{"formula": "ScPtIn2", "sg": "I4/mmm", "case": "(100) surface, 11.2 Å film", "xc": "r²SCAN", "mean nearest-neighbor separation [Å]": 2.851, "slab thickness between the outermost nuclei [Å]": 9.567, "minimum interatomic distance [Å]": 2.656}
{"formula": "LaFeO3", "sg": "Pnma", "xc": "HSE06", "largest atomic spin magnetic moment [Bohr magnetons]": 4.129, "lab value": "ordered moment = 4.6 μB (for Fe)"}
{"formula": "KNa2P", "sg": "Pmmn", "xc": "HSE06", "enthalpy of formation [eV per atom]": -0.33}
{"formula": "LaCuIn", "sg": "P-62m", "case": "(10-10) surface, 6.4 Å film", "xc": "r²SCAN", "mean nearest-neighbor separation [Å]": 2.859, "slab thickness between the outermost nuclei [Å]": 5.081, "minimum interatomic distance [Å]": 2.783}
{"formula": "Ta2W5", "sg": "R-3m", "case": "(0001) surface, 6.4 Å film", "xc": "r²SCAN", "theoretical energy band gap [eV]": 0.00}
{"formula": "PuPd5Al2", "sg": "C2/m", "case": "Sc_Pu center, 1/4 substitution", "xc": "GGA-PBEsol", "mean density of states in a window of roughly ±0.4 eV centred on EF [states/eV per atom]": 0.922, "degree of spin polarisation around EF [%]": 23.21, "total magnetization of the cell [Bohr magnetons]": 4.89, "largest atomic spin magnetic moment [Bohr magnetons]": 4.690}
{"formula": "YAu6Al", "sg": "C2/m", "case": "(010) surface, 4.3 Å film", "xc": "GGA-PBEsol", "surface energy γ [J/m2]": 1.08}
{"formula": "Co2AuCuSn4(10-10) slab", "sg": "P-3m1", "case": "slab thickness = 7.0 Å", "xc": "r²SCAN", "WF [eV]": 4.41}
{"formula": "HfRhAl(100) slab", "sg": "Pnma", "case": "slab thickness = 12.6 Å", "xc": "r²SCAN+SOC", "remark": "doubtful: it includes the strain energy of another functional's geometry", "surface energy γ [J/m2]": 2.04}
{"formula": "Pd3AgCu2", "sg": "P4/mmm", "case": "neutral Ag_Cu center, 24-atom supercell, elemental reference states", "xc": "rev-vdW-DF2", "remark": "doubtful: it includes the strain energy of another functional's geometry", "formation enthalpy [eV]": 0.67}
{"formula": "Y4CoAg", "sg": "C2/c", "xc": "MACE-MPA-0 (machine-learned potential)", "average volume per atom [Å³ per atom]": 25.9}
{"formula": "WMn2Al", "sg": "Fm-3m", "xc": "r²SCAN", "magnetic moment [μB/atom]": 0.93}
{"formula": "Ta3V2C5(110) slab", "sg": "I4/mmm", "case": "slab thickness = 8.7 Å", "xc": "r²SCAN", "surface energy γ [J/m2]": 1.50}
{"formula": "Pt4Pd5Ge4(101) slab", "sg": "I4/m", "case": "slab thickness = 7.4 Å", "xc": "HSE06", "WF [eV]": 5.10}
{"formula": "AgBS2", "sg": "P2_1", "xc": "r²SCAN", "Debye temperature from elastic constants [K]": 226.6}
{"formula": "SrMn2F6", "sg": "P-31m", "xc": "GGA-PBEsol", "remark": "without LO-TO splitting", "highest Γ-point phonon frequency [cm^-1]": 414}